compound & space group & case & theory & remark & result \\
\hline
Al_Zn at the 180° domain wall parallel to (101̄0) in hexagonal wurtzite ZnO & - & IDB* zigzag inversion boundary, net charge +1 on the defect, defect density on the wall 1 per 101 Å², wall moving as a whole flat front & r2SCAN+rVV10 & not checked against measurements & Eb of the pristine domain wall (same wall area) 1.500 eV \\
B1 magnesia & - & Sn_Mg, in the q = +2 charge state & r²SCAN & - & off-center displacement of Sn 0.00 Å \\
reactant complex of the gas-phase protolysis MoOCl4 + CH3CH(CH3)OH → MoO(CH3CH(CH3)O)Cl3 + HCl & - & multiplicity: singlet & r2SCAN-D4//ωB97X-D3(BJ) & not checked against measurements & 298 K enthalpy referenced to the isolated reactants -68.4 kJ mol⁻¹ \\
reaction MoCpN* → MoN* + (Cp)* on Mo(110) & - & - & r2SCAN+rVV10//rev-vdW-DF2 & the same calculation in rev-vdW-DF2 missed its lab check & energy barrier for the surface reaction from the adsorbed initial state 0.87 eV \\
Si(111):H (1 H per top Si) & - & etch step (*Si)3Si• + CH2F2(g) → (*Si)3SiF + CH2F(g) (the dangling bond taking F from CH2F2), in-plane cell area of 1.15 nm² & r2SCAN+rVV10 & its k-points omit Γ, so the gap may be too wide & pre-reaction highest occupied energy level of the slab with respect to vacuum -5.06 eV; lowest unoccupied level of the slab relative to the vacuum level before reaction -3.95 eV; slab HOMO energy vs. vacuum after reaction, with any gas-phase product removed -5.25 eV \\
MeCHO adsorbed on amorphous Si3N4 with 4.3 NH2 and 4.3 NH per nm² & - & coverage 0.86 per nm², reacted: its O on 1 Si, 1 of its C on 1 N, inserted into a surface bond, and in the surface 1 Si-N bond opened & HSE06-D3//r2SCAN+rVV10 & not checked against measurements; one small patch, and a learned potential made the glass; the surface is metastable, as it has a lower form; other products may be lower & adsorption energy with surface reaction, referenced to the gas-phase molecule (exothermic negative) -1.63 eV \\
Co & P63/mmc & Pd on Co's site at the basal ⟨a⟩ edge dislocation, Burgers vector 1/3⟨11-20⟩, line along ⟨1-100⟩, glide plane (0001), one defect per 8.7 Å of line & RPBE & - & dNN(Pd) in the bulk 2.56 Å; q_Löwdin(Pd), bulk 0.00 e; Hirshfeld moment on the Pd atom in the bulk crystal 0.30 Bohr magnetons \\
gas-phase reaction LaCp2Et → LaCp2 + Et & - & - & a collision-limit estimate on CCSD(T)//PBE0-D3(BJ) & not checked against measurements; a large T1 diagnostic & log10 of an upper bound on the high-pressure rate constant in s⁻¹ at 200 °C -11.1; log10 of an upper bound on the high-pressure rate constant in s⁻¹ at 300 °C -6.0; log10 of an upper bound on the high-pressure rate constant in s⁻¹ at 400 °C -2.5 \\
gallium(III) nitride & P6₃mc & N vacancy at the threading edge (a-type) dislocation, Burgers vector 1/3⟨11-20⟩, line along [0001], glide plane (1-100), core structure: 5/7 ring, one defect per 10.4 Å of line & r²SCAN & not checked against measurements & (+1/0) transition level above the bulk valence band maximum for the defect at the dislocation core 1.32 eV; (0/-1) transition level above the bulk valence band maximum for the defect at the dislocation core 1.54 eV \\
substitutional Cu on the In site in freestanding InSe monolayer & - & - & rev-vdW-DF2 & such values missed their lab check & charge-state transition level (2+/+) referenced to the VBM -0.73 eV; charge-state transition level (2+/+) under the CBM 2.19 eV; (+2/+1) transition level referenced to vacuum -6.88 eV; charge-state transition level (+/0) referenced to the VBM -0.09 eV; donor ionization energy (+/0) 1.55 eV; (+1/0) transition level referenced to vacuum -6.25 eV \\
the gas-phase dissociative electron attachment e⁻ + (CH2SiH2)3 → C3H11Si3 (SMILES [CH]1[SiH2]C[SiH2]C[SiH2]1) + H⁻ & - & parent molecule: 1,3,5-trisilacyclohexane & ωB97M-V//ωB97X-D3(BJ) & not checked against measurements & thermochemical threshold at 0 K 3.44 eV \\
Si monovacancy in the vicinity of the Si₀.₇₅Ge₀.₂₅(001)/SiO₂ interface with Si₀.₇₅Ge₀.₂₅ biaxially strained to the Si lattice parameter & - & 3.3 Å into the Si0.75Ge0.25 from interface 2, at a site bonded to 1 Ge + 3 Si, Fermi level at the VBM of Si0.75Ge0.25, against Si & HISS & one site in one model; a nearby site is lower; a lower state of another sort isn't counted; not converged with the cell's size; not checked against measurements & defect formation energy in charge state +1 3.71 eV \\
reaction SeO₂Cl(g) → SeOCl(g) + O(g) & - & - & B2GP-PLYP-D3(BJ)//ωB97X-D3(BJ) & not checked against measurements & D_0 2.37 eV \\
nickel monoaluminide & Pm3̄m & under uniaxial tension along [110], all other stress components relaxed & r²SCAN & past the first instability in r2SCAN & separation of the nickel–aluminum neighbours most extended by the load at 25% applied tensile strain 2.851 Å; separation of the nickel–aluminum neighbours most extended by the load at 27.5% applied tensile strain 2.895 Å \\
gallium-doped wurtzite Al₀.₇₅Sc₀.₂₅N (8.33% of cation sites) & - & zero external stress, random alloy modelled by one Al₃₂Sc₁₂Ga₄N₄₈ SQS & GGA-PBEsol & - & low-frequency dielectric constant for E ⊥ c, clamped cell 9.75; clamped static relative permittivity along the c axis 12.76 \\
an extra Ru atom in amorphous Si2N2O & - & charge 0, mean over cells' lowest sites & r²SCAN & not checked against measurements; a learned potential made the glass; the guest binds to a flaw of the glass in some cells; the glass settled further in some cells & heat of solution relative to bulk Ru 2.58 eV; solution energy relative to a free ruthenium atom -3.70 eV \\